First-principles data

Formula  Functional  Remark  Distance to the nearest Mo atom (at the easiest hop's saddle) [Å]  Height above the clean surface's outermost atom (at the easiest hop's saddle) [Å]  Bader charge (at the easiest hop's saddle) [e]  Magnitude of its Hirshfeld spin moment (at the easiest hop's saddle) [μB]
single Co adatom on Mo(110) with Ge in a quarter of its top layer  r2SCAN+rVV10  the added element's arrangement is assumed  2.31  1.63  -0.07  2.00